First-principles data

RhSb₃Se₈ (R3̄m) by LDA -> density of states within about 0.4 eV of the Fermi level 0.402 states/eV per atom
(010) AlInS₂ surface (Ima2), film thickness 13.5 Å by HSE06 -> ionization potential 5.18 eV
As₂LaRhRu (I4̄m2), neutral native Ru interstitial (Ruᵢ), periodic cell with 25 atoms by PBEsol -> density of states within about 0.4 eV of the Fermi level 0.540 states/eV per atom
CaNi4Si2 (P42/mnm), (001) surface, 9.0 Å film by PBEsol -> surface energy 2.07 J/m2
(100) Br₅ClCs₂Ir surface (I4mm), film thickness 7.4 Å by r²SCAN -> electron affinity 5.92 eV
(101) AgCa₅Pd₄ surface (P4/mmm), film thickness 13.7 Å by PBEsol -> work function 3.42 eV
AlCsF₄ (P6̄2m) by HSE06 -> calculated widest gap near the Fermi level 9.332 eV, calculated gap between filled and empty levels 9.332 eV
Ba₂O₃₂Ta₁₅ (R3̄) by HSE06 -> formation energy -2.86 eV/atom
(100) CoNi₂Si₅V surface (Imm2), film thickness 3.8 Å by LDA (remark: doubtful: it includes the strain energy of another functional's geometry) -> surface energy 2.06 J/m2
(100) MoSiTa surface (Pnma), film thickness 13.6 Å by BEEF-vdW (remark: doubtful: it includes the strain energy of another functional's geometry) -> surface energy 3.16 J/m2
Au₃Hf₂, (110) thin film, around 7 angstroms thick, outermost gold swapped out for silver by r²SCAN -> calculated band gap 0.00 eV
(110) BaKSb surface (F4̄3m), film thickness 17.3 Å by PBEsol -> surface energy 0.36 J/m2
TiCrCo2 (P4/mmm), neutral Ti vacancy, 32-atom cell, from the pure elements by r²SCAN (remark: doubtful) -> formation energy 4.57 eV
Sb₂SiV₄ (I4/mcm) by PBEsol -> density of states within about 0.4 eV of the Fermi level 0.849 states/eV per atom
As₄Ga₃In₄P₃ (Cm), In-site Ti (Ti_In) (next to 3 As and 1 P), 1 of 12 replaced by LDA (remark: doubtful: it includes the strain energy of another functional's geometry) -> substitution energy -0.05 eV
(010) AgPd₃Te surface (P2₁/m), film thickness 9.4 Å by HISS -> work function 4.71 eV